Simulation summary

* monoclinic HfO2 (P21/c) alloyed with Al and P at 9.38% and 9.38% of the metal sites, respectively, relaxed lattice parameters and positions (zero stress), one Hf26Al3P3O64 SQS, no configurational averaging: r2SCAN+rVV10 effective coordination number of O 2.7, mean bond length of O 1.979 Å
* Hf0.5Zr0.5O2:Ti (Pca2₁, Ti on 12.5% of cation sites), epitaxially strained to the (001) plane of the polar phase at -2% biaxial strain, in its own lowest-energy orientation, single Hf14Zr14Ti4O64 SQS: r2SCAN+rVV10 effective coordination number of O 3.3, mean bond length of O 2.111 Å
* zinc blende Zn0.67Mg0.33O doped with Zr on 2.08% of cation sites, charge-compensated by cation vacancies on 2.08% of cation sites, relaxed lattice parameters and positions (zero stress), one Zn30Mg16ZrO48 SQS, no configurational averaging: r2SCAN+rVV10 effective coordination number of O 3.9, mean bond length of O 1.966 Å
* non-polar orthorhombic (Pbcn) HfO2 with Ga on 9.38% of the cation sites and V on 9.38% of the cation sites, stress-free, one quasi-random Hf26Ga3V3O64 cell: r2SCAN+rVV10 effective coordination number of O 2.7, mean bond length of O 2.024 Å
* cation-deficient rocksalt Zn0.67Mg0.33O with 4.17% Ce and 4.17% compensating vacancies on the cation sublattice, relaxed lattice parameters and positions (zero stress), one Zn28Mg16Ce2O48 SQS, no configurational averaging: r2SCAN+rVV10 effective coordination number of O 5.6, mean bond length of O 2.118 Å
* Si,Sn co-doped antipolar orthorhombic Pbca HfO2 with 6.25% Si and 6.25% Sn on the cation sites, relaxed lattice parameters and positions (zero stress), one Hf28Si2Sn2O64 SQS, no configurational averaging: r2SCAN+rVV10 effective coordination number of O 3.2, mean bond length of O 2.086 Å
* monoclinic (P21/c) ZrO2 with Ba on 3.12% of the cation sites and W on 3.12% of the cation sites, stress-free, one quasi-random Zr30BaWO64 cell: r2SCAN+rVV10 effective coordination number of O 3.3, mean bond length of O 2.136 Å
* monoclinic HfO2 (P21/c) alloyed with Ca and W at 3.12% and 3.12% of the metal sites, respectively, relaxed lattice parameters and positions (zero stress), one Hf30CaWO64 SQS, no configurational averaging: r2SCAN+rVV10 effective coordination number of O 3.4, mean bond length of O 2.121 Å